Calculated properties

At the r2SCAN+rVV10 level, the reaction H* + H* → H2(g) (recombinative desorption) at neighbouring atoms of two dimers in one row (Si-H and Si-H) on otherwise clean silicon (001)-2×1 surface with one carbon atom just beneath the site (2.36 nm² cell) (remark: a bare dimer is flat rather than buckled in some state) shows a TS distance between the two H atoms that become bonded of 0.99 Å, a TS bond length of the shorter of the two Si–H bonds that are cleaved of 1.90 Å, a transition-state interatomic distance of the Si–H bond broken in the reaction, larger of two values of 1.96 Å and a lower bound on ν‡ (imaginary mode, absolute value) of 870 cm⁻¹.